DFT results

r2SCAN gives the (111) facet of cubic GaAs (gallium arsenide) in F-43m, #216 (stepped cleavage, slab 19.6 Å thick, in-plane lattice vectors of 8.02 and 8.02 Å at 60° to each other, gallium atom 1.70 Å deeper than the top atom of one face) (remark: may depend on the slab's thickness) a Bader charge of 0.76 e and a shortest Ga-As distance of 2.482 Å.

r2SCAN predicts that a hexagonal Re(10-11) slab in P63/mmc, #194 (16.8 Å slab, cut between atomic planes 1.75 Å apart, reconstructed in a cell of 5.24 × 5.51 Å at 105°, for the Re atom 0.29 Å below the outermost atom) (remark: in r2SCAN the structure is unstable, or nearly so, even before it's strained) has a Bader charge of -0.07 e and a shortest Re-Re distance of 2.547 Å.